DFT results

We ran r²SCAN on In₂FeMnO₆ (space group Pc) and found that its formation energy is -1.8 eV per atom.
When Ga₄Pd₇Co (space group Pm) is calculated with r²SCAN, the shear modulus is 53 GPa and the Young modulus is 143 GPa.
We ran r²SCAN+rVV10 on Ca3ZrSe4 (space group P3m1) and found that its atomic volume is 24 Å³/atom.
When the VThO₄ (100) surface (space group I4₁/amd) is calculated with r²SCAN, the ionisation energy is 4.2 eV.
When ZrK₂Rb₂Po₄ (space group P-42c) is calculated with r²SCAN, the magnetization M is 0.0 μ_B/atom.
We ran r²SCAN+rVV10 on HgNaAs (space group P6₃mc) and found that its bulk modulus B0 is 49 GPa.
When ZnSr₂SiS₅ (space group P2₁/c) is calculated with r²SCAN, the formation energy is -1.6 eV per atom.
When Sc₂Si₂N₄Se (space group Pbca) is calculated with r²SCAN+rVV10, the magnetization M is 0.0 μ_B/atom.
We ran r²SCAN+rVV10 on VHf₂N₄ (space group C2/m) and found that its formation energy is -1.7 eV per atom.
We ran HSE06 on Zr₂CuN₃ (space group P6₃/mmc) and found that its theoretical bandgap energy is 2.4 eV.
We ran r²SCAN+U on AlFeCu₂O₅ (space group Cmcm) and found that its atomic volume is 10 Å³/atom.
When the Fe₂AgOF₅ (001) surface (space group Pmma) is calculated with r²SCAN+U (remark: may be polar), the specific surface energy is 1.2 J m-2.
When the (001) surface of BaMgS2 (space group Pnma) is calculated with r²SCAN, the ionisation energy is 5.7 eV.
We ran r²SCAN+rVV10 on Y2NiBi4 (space group Pccm) and found that its atomic volume is 26 Å³/atom.
We ran r²SCAN on VNbSrNaO₆ (space group P2₁) and found that its theoretical bandgap energy is 0.5 eV.
We ran r²SCAN on aluminum vanadate (space group Cmcm) and found that its theoretical smallest direct gap is 3.54 eV.